Relaxed structures from a DFT study of SiH3SiH adsorbed on Ni/Si-terminated NiSi(010) (axes b < a < c)

They can include metastable forms and reference structures, such as a clean host or a free molecule. Learned potentials proposed many of the starting structures, and made any amorphous part.

A slab (H4Ni40Si42), relaxed in rev-vdW-DF2 with the first 32 atoms held:
86
Lattice="11.2008 0 0 -5.6004 10.3126 0 0 0 25" pbc="T T F"
Ni 1.742 0.04 6
Ni 7.342 0.04 6
Si -0.473 0.931 6
Si 5.128 0.931 6
Ni 1.058 2.618 6
Ni 6.659 2.618 6
Si 3.273 3.509 6
Si 8.873 3.509 6
Ni 1.742 5.196 6
Ni 7.343 5.196 6
Si -0.473 6.087 6
Si 5.128 6.087 6
Ni 1.058 7.774 6
Ni 6.659 7.774 6
Si -2.328 8.666 6
Si 3.273 8.666 6
Si 2.328 1.647 7.682
Si 7.928 1.647 7.682
Ni -1.058 2.538 7.682
Ni 4.542 2.538 7.682
Si 0.473 4.225 7.682
Si 6.073 4.225 7.682
Ni -1.742 5.117 7.682
Ni 3.858 5.117 7.682
Si -3.273 6.803 7.682
Si 2.328 6.803 7.682
Ni -1.058 7.695 7.682
Ni 4.542 7.695 7.682
Si 0.473 9.382 7.682
Si 6.073 9.382 7.682
Ni -1.742 10.273 7.682
Ni 3.858 10.273 7.682
Ni 7.352 0.041 9.348
Si -0.453 0.935 9.347
Si 5.16 0.953 9.326
Si 3.245 3.503 9.334
Si 8.867 3.517 9.344
Ni 7.35 5.213 9.347
Si -0.477 6.093 9.35
Si 5.165 6.113 9.324
Ni 6.665 7.794 9.341
Ni 1.751 0.037 9.363
Ni 1.046 2.638 9.364
Ni 6.67 2.648 9.38
Ni 1.72 5.204 9.382
Ni 1.054 7.78 9.355
Si -2.335 8.635 9.367
Si 3.287 8.672 9.351
Ni 3.874 5.126 10.916
Si 7.953 1.627 11.026
Si 2.355 1.657 11.017
Ni -1.079 2.546 11.026
Ni 4.537 2.56 11.011
Ni -1.76 5.109 11.014
Si 2.36 6.829 11.01
Si 0.442 9.353 11.017
Ni -1.727 10.287 10.953
Ni 3.897 10.274 11.02
Si 0.415 4.254 11.077
Si 6.097 4.265 11.068
Si -3.311 6.778 11.083
Ni -1.088 7.65 11.076
Ni 4.554 7.7 11.05
Si 6.099 9.339 11.07
Ni 7.317 0.06 12.541
Ni 6.641 2.634 12.526
Ni 1.095 2.667 12.549
Ni 1.791 5.259 12.522
Ni 1.775 0.085 12.559
Si -0.358 0.934 12.625
Si 5.183 0.898 12.629
Si 3.224 3.517 12.643
Si 5.106 6.023 12.634
Ni 1.082 7.816 12.564
Si -2.355 8.707 12.625
Si 8.776 3.382 12.715
Si 3.194 8.667 12.665
Ni 7.309 5.253 12.796
Si -0.368 6.075 12.771
Ni 6.667 7.776 12.759
Si -1.936 5.063 14.19
H 6.32 8.011 14.332
Si 7.309 6.698 14.701
H -2.825 7.438 15.46
H -1.773 4.796 15.659
H 6.436 6.039 15.722

A slab (H4Ni40Si42), relaxed in rev-vdW-DF2 with the first 32 atoms held:
86
Lattice="11.2008 0 0 -5.6004 10.3126 0 0 0 25" pbc="T T F"
Ni 1.742 0.04 6
Ni 7.342 0.04 6
Si -0.473 0.931 6
Si 5.128 0.931 6
Ni 1.058 2.618 6
Ni 6.659 2.618 6
Si 3.273 3.509 6
Si 8.873 3.509 6
Ni 1.742 5.196 6
Ni 7.343 5.196 6
Si -0.473 6.087 6
Si 5.128 6.087 6
Ni 1.058 7.774 6
Ni 6.659 7.774 6
Si -2.328 8.666 6
Si 3.273 8.666 6
Si 2.328 1.647 7.682
Si 7.928 1.647 7.682
Ni -1.058 2.538 7.682
Ni 4.542 2.538 7.682
Si 0.473 4.225 7.682
Si 6.073 4.225 7.682
Ni -1.742 5.117 7.682
Ni 3.858 5.117 7.682
Si -3.273 6.803 7.682
Si 2.328 6.803 7.682
Ni -1.058 7.695 7.682
Ni 4.542 7.695 7.682
Si 0.473 9.382 7.682
Si 6.073 9.382 7.682
Ni -1.742 10.273 7.682
Ni 3.858 10.273 7.682
Ni 1.748 0.045 9.335
Si -0.468 0.94 9.342
Si 5.15 0.928 9.34
Ni 1.059 2.63 9.349
Si 8.856 3.509 9.338
Ni 7.351 5.204 9.344
Si 5.16 6.07 9.326
Si 3.237 8.683 9.326
Ni 7.332 0.053 9.367
Ni 6.657 2.623 9.381
Si 3.265 3.515 9.354
Ni 1.745 5.218 9.368
Si -0.463 6.13 9.351
Ni 1.052 7.808 9.364
Ni 6.683 7.784 9.368
Si -2.317 8.652 9.357
Ni 4.557 7.684 10.908
Si 2.348 1.621 11.025
Ni -1.088 2.548 11.005
Ni 4.524 2.537 11.039
Si 0.458 4.207 11.008
Si 6.064 4.229 11.035
Ni -1.731 5.129 10.984
Ni 3.885 5.127 11.024
Si 6.048 9.4 10.998
Ni -1.725 10.258 10.973
Ni 3.857 10.274 11.017
Si 7.923 1.604 11.077
Si -3.256 6.805 11.057
Si 2.346 6.836 11.054
Ni -1.071 7.715 11.113
Si 0.493 9.372 11.131
Ni 1.055 2.643 12.544
Ni 1.751 5.21 12.529
Ni 6.625 7.838 12.534
Ni 1.668 0.093 12.557
Ni 6.68 2.666 12.57
Ni 7.332 5.238 12.578
Si -0.356 6.046 12.592
Si 3.369 8.592 12.644
Si -0.45 0.945 12.663
Si 5.164 0.986 12.661
Si 3.191 3.479 12.661
Si 8.816 3.515 12.656
Si 5.184 6.091 12.677
Si -2.44 8.693 12.746
Ni 7.404 0.006 12.767
Ni 1.176 7.773 12.799
H 0.793 7.554 14.321
H 7.432 0.291 14.358
Si -1.3 9.952 14.408
Si 0.923 9.204 14.658
H 3.513 0.244 15.532
H 1.544 8.962 16

A slab (H4Ni40Si42), relaxed in rev-vdW-DF2 with the first 32 atoms held:
86
Lattice="11.2008 0 0 -5.6004 10.3126 0 0 0 25" pbc="T T F"
Ni 1.742 0.04 6
Ni 7.342 0.04 6
Si -0.473 0.931 6
Si 5.128 0.931 6
Ni 1.058 2.618 6
Ni 6.659 2.618 6
Si 3.273 3.509 6
Si 8.873 3.509 6
Ni 1.742 5.196 6
Ni 7.343 5.196 6
Si -0.473 6.087 6
Si 5.128 6.087 6
Ni 1.058 7.774 6
Ni 6.659 7.774 6
Si -2.328 8.666 6
Si 3.273 8.666 6
Si 2.328 1.647 7.682
Si 7.928 1.647 7.682
Ni -1.058 2.538 7.682
Ni 4.542 2.538 7.682
Si 0.473 4.225 7.682
Si 6.073 4.225 7.682
Ni -1.742 5.117 7.682
Ni 3.858 5.117 7.682
Si -3.273 6.803 7.682
Si 2.328 6.803 7.682
Ni -1.058 7.695 7.682
Ni 4.542 7.695 7.682
Si 0.473 9.382 7.682
Si 6.073 9.382 7.682
Ni -1.742 10.273 7.682
Ni 3.858 10.273 7.682
Ni 1.761 0.044 9.344
Ni 7.342 0.045 9.341
Si -0.449 0.947 9.339
Si 5.141 0.945 9.344
Si 8.866 3.51 9.346
Ni 7.352 5.204 9.342
Si 5.163 6.093 9.333
Si 3.262 8.675 9.328
Ni 1.054 2.64 9.37
Ni 6.663 2.64 9.377
Si 3.257 3.512 9.351
Ni 1.727 5.207 9.392
Si -0.476 6.099 9.352
Ni 1.046 7.784 9.359
Ni 6.673 7.788 9.359
Si -2.321 8.646 9.371
Si 2.35 1.635 11.028
Si 7.945 1.62 11.018
Ni -1.086 2.542 11.036
Ni 4.537 2.546 11.027
Ni -1.752 5.108 11.003
Ni 3.887 5.134 10.981
Si 2.373 6.839 11.014
Ni 4.544 7.715 10.981
Si 0.456 9.356 11.031
Si 6.076 9.392 11.022
Ni -1.724 10.271 11.005
Ni 3.89 10.274 10.989
Si 0.417 4.245 11.076
Si 6.085 4.252 11.066
Si -3.293 6.768 11.067
Ni -1.089 7.667 11.097
Ni 1.066 2.644 12.547
Ni 6.652 2.623 12.531
Ni 1.788 5.262 12.514
Ni 1.733 0.082 12.579
Ni 7.357 0.05 12.553
Si 5.213 0.882 12.648
Si 3.183 3.501 12.626
Si 5.15 6.103 12.643
Ni 1.124 7.831 12.579
Ni 6.63 7.833 12.575
Si -0.404 0.908 12.657
Si 8.772 3.39 12.709
Ni 7.3 5.236 12.726
Si -0.348 6.102 12.741
Si -2.416 8.678 12.668
Si 3.266 8.654 12.689
H 7.968 5.937 14.103
Si -1.872 5.074 14.198
Si -1.642 4.662 16.497
H -0.347 3.953 16.709
H 8.426 3.798 16.943
H -1.646 5.941 17.268

A slab (H4Ni40Si42), relaxed in rev-vdW-DF2 with the first 32 atoms held:
86
Lattice="11.2008 0 0 -5.6004 10.3126 0 0 0 25" pbc="T T F"
Ni 1.742 0.04 6
Ni 7.342 0.04 6
Si -0.473 0.931 6
Si 5.128 0.931 6
Ni 1.058 2.618 6
Ni 6.659 2.618 6
Si 3.273 3.509 6
Si 8.873 3.509 6
Ni 1.742 5.196 6
Ni 7.343 5.196 6
Si -0.473 6.087 6
Si 5.128 6.087 6
Ni 1.058 7.774 6
Ni 6.659 7.774 6
Si -2.328 8.666 6
Si 3.273 8.666 6
Si 2.328 1.647 7.682
Si 7.928 1.647 7.682
Ni -1.058 2.538 7.682
Ni 4.542 2.538 7.682
Si 0.473 4.225 7.682
Si 6.073 4.225 7.682
Ni -1.742 5.117 7.682
Ni 3.858 5.117 7.682
Si -3.273 6.803 7.682
Si 2.328 6.803 7.682
Ni -1.058 7.695 7.682
Ni 4.542 7.695 7.682
Si 0.473 9.382 7.682
Si 6.073 9.382 7.682
Ni -1.742 10.273 7.682
Ni 3.858 10.273 7.682
Ni 1.749 0.026 9.349
Ni 7.358 0.049 9.347
Si 5.134 0.924 9.344
Ni 6.624 2.633 9.328
Si 3.263 3.51 9.349
Si 8.835 3.533 9.326
Si -0.444 6.079 9.33
Ni 1.084 7.797 9.331
Si -2.343 8.665 9.326
Si -0.455 0.893 9.376
Ni 1.066 2.603 9.422
Ni 1.747 5.21 9.351
Ni 7.327 5.227 9.394
Si 5.124 6.145 9.361
Ni 6.659 7.812 9.363
Si 3.303 8.694 9.378
Ni -1.098 2.527 10.928
Ni -1.014 7.694 10.917
Si 2.365 1.507 11.039
Si 7.921 1.657 10.971
Ni 4.494 2.501 11.03
Si 6.003 4.201 11.005
Si 0.421 4.255 11.01
Ni -1.725 5.127 11.041
Ni 3.834 5.159 11.002
Si 2.298 6.835 11.046
Si -3.236 6.86 11.05
Ni -1.679 10.221 11.024
Ni 4.541 7.746 11.104
Si 0.545 9.387 11.052
Ni 3.92 10.292 11.11
Si -5.079 9.414 11.168
Ni 1.035 2.563 12.414
Ni 6.619 2.656 12.519
Ni 7.335 5.205 12.491
Ni 7.454 0.151 12.636
Si 3.11 3.512 12.56
Ni 1.692 5.255 12.564
Si 5.239 6.061 12.597
Ni 1.004 7.825 12.621
Si 5.237 0.873 12.672
Si 8.767 3.473 12.699
Si -0.459 6.089 12.716
Si -2.144 8.546 12.714
Si 3.144 8.602 12.717
Ni 6.791 7.768 12.775
Ni -3.674 10.261 12.812
Si 9.808 1.368 13.038
Si 0.651 1.263 14.18
H 6.447 7.549 14.331
Si -4.481 9.126 14.706
H 5.383 9.323 15.377
H 0.709 1.731 15.605
H -3.474 8.995 15.798
